Computed values

Calculations on a single interstitial Sc atom in a-Si3N4 (averaged over the lowest-energy site in each cell) with r²SCAN (remark: not checked against measurements; a learned potential made the glass; the guest binds to a flaw of the glass in some cells) yield a charge-state transition level (+1/+3) referenced to the VBM of 0.92 eV.